First-principles data

A15 Nb3Ga (space group Pm-3n)
functional: RPBE
remark: +1.43 eV and +1.88 eV on other faces
RPBE adsorption energy difference E_ads(H) − E_ads(N): 1.683 eV